Task: estimate the DFT-r2SCAN result for RhBe2 (P-62m, hexagonal).
Answer: net spin moment 0.00 μ_B/atom

Q: What does DFT-r2SCAN give for YInTe2 (R-3m, rhombohedral)?
A: The net spin moment is 0.00 μ_B/atom.

Task: estimate the r2SCAN+rVV10 result for Na2SrGeSe4 (I-42m, tetragonal).
Answer: net spin moment 0.00 μ_B/atom

Task: estimate the r2SCAN+rVV10 result for TaTcTe4 (Pmmn, orthorhombic).
Answer: net spin moment 0.00 μ_B/atom

Task: estimate the DFT-r2SCAN result for ThRhGe (Cmcm).
Answer: net spin moment 0.00 μ_B/atom

Q: What does DFT-r2SCAN give for MgZnTiO4 (Imma, orthorhombic)?
A: The net spin moment is 0.00 μ_B/atom.

Task: estimate the r2SCAN+U result for Ni7O8 (P4332) (remark: the magnetic order is undecided).
Answer: net spin moment 0.00 μ_B/atom

Task: estimate the r2SCAN+U result for NbVF6 (Fm-3m, cubic).
Answer: net spin moment 0.00 μ_B/atom

Task: estimate the r2SCAN+U result for Tl2ScMoF6 (Fm-3m, cubic) (remark: the magnetic order is undecided).
Answer: net spin moment 0.00 μ_B/atom

Q: What does r2SCAN0 give for AlO(OH) (Pmn21)?
A: The net spin moment is 0.00 μ_B/atom.

Q: What does DFT-r2SCAN give for Cs2BeP2 (Cmc2_1, orthorhombic)?
A: The net spin moment is 0.00 μ_B/atom.

Q: What does HSEsol give for AgAuBr4 (P-1)?
A: The net spin moment is 0.00 μ_B/atom.

Q: What does DFT-r2SCAN give for HfSb2 (P4/nmm, tetragonal)?
A: The net spin moment is 0.00 μ_B/atom.

Q: What does DFT-PBE give for CaSO4 (Cmcm, orthorhombic)?
A: The net spin moment is 0.00 μ_B/atom.

Task: estimate the DFT-PBE result for MgZnBe4N4 (R-3m).
Answer: net spin moment 0.00 μ_B/atom

Task: estimate the DFT-r2SCAN result for NbFeCoGe (F-43m, cubic).
Answer: net spin moment 0.50 μ_B/atom

Task: estimate the DFT-r2SCAN result for Pd2InBi2 (P4/mmm).
Answer: net spin moment 0.00 μ_B/atom

Task: estimate the r2SCAN+rVV10 result for RbAlF4 (P4/mmm).
Answer: net spin moment 0.00 μ_B/atom

Q: What does r2SCAN+U give for Rb2HgMnCl6 (Fm-3m, cubic)?
A: The net spin moment is 0.00 μ_B/atom.

Q: What does r2SCAN+rVV10 give for FeI3 (P63/mcm)?
A: The net spin moment is 0.00 μ_B/atom.

Q: What does DFT-HSE06 give for Li4GeO4 (Cmcm, orthorhombic)?
A: The net spin moment is 0.00 μ_B/atom.

Q: What does DFT-r2SCAN give for CsRb3Te2 (P21/m)?
A: The net spin moment is 0.00 μ_B/atom.

Task: estimate the r2SCAN+U result for Ca4NiO5 (R-3m, rhombohedral) (remark: the magnetic order is undecided).
Answer: net spin moment 0.20 μ_B/atom

Task: estimate the r2SCANh result for Be3As2 (I-42d, tetragonal).
Answer: net spin moment 0.00 μ_B/atom

Task: estimate the DFT-r2SCAN result for Y5Mg7Ga4Si2 (Pmm2, orthorhombic).
Answer: net spin moment 0.00 μ_B/atom

Q: What does DFT-r2SCAN give for LiLuPb (P-62m, hexagonal)?
A: The net spin moment is 0.00 μ_B/atom.

Q: What does DFT-r2SCAN give for LaRu3Zn2 (P6/mmm)?
A: The net spin moment is 0.00 μ_B/atom.

Task: estimate the DFT-r2SCAN result for Sr3In2P4 (Pnnm).
Answer: net spin moment 0.00 μ_B/atom

Q: What does DFT-r2SCAN give for ZrPdAuIn (F-43m, cubic)?
A: The net spin moment is 0.00 μ_B/atom.

Q: What does DFT-PBE give for Ta5Cu4Si4 (I4/m, tetragonal)?
A: The net spin moment is 0.00 μ_B/atom.

Task: estimate the r2SCAN+rVV10 result for Mg3ZrSe4 (R-3m, rhombohedral).
Answer: net spin moment 0.00 μ_B/atom

Q: What does DFT-r2SCAN give for DyCoO3 (Pnma) (remark: 4f moments left out)?
A: The net spin moment is 0.00 μ_B/atom.